DFT results

According to rev-vdW-DF2, a single H atom bound to the Al/Co-terminated CoAl(110) slab already bearing 7.7 Cl adatoms per nm² (slab cell with a surface area of 0.91 nm²) has a closest H(ads)–Co(surf) contact of 1.66 Å and a closest H(ads)–Al(surf) contact of 1.88 Å.